{"formula": "WO3Cl2³⁻ (aq)", "case": "TBP-5, doublet", "xc": "B3LYP-D4/C-PCM with 12 explicit outer waters", "remark": "a species may have a lower form", "average bond distance r(W–Cl) [angstrom]": 2.519, "average W=O bond length [angstrom]": 1.841, "number of solute–H···OH₂ hydrogen bonds to the outer waters": 0.00, "H-bond count with outer waters (solute as acceptor)": 10}